Ti at the Sb position (TiSb) (site 1 of 2) in GeSb2S4 (R3m) (1/8 substitution) was studied in r²SCAN+rVV10 (remark: doubtful: the moment doesn't fit the electron count, so bands are partly filled on this k-mesh), where its net spin moment of the cell equals 0.794 μB and its largest spin moment on one atom equals 0.590 μB.

Within AM05, As at the Se position (AsSe) (site 1 of 5) in Hf3SSe5 (P3m1) (1/20 substitution) (remark: doubtful) is found to have a net spin moment of the cell of 0.002 μB and a largest spin moment on one atom of 0.000 μB.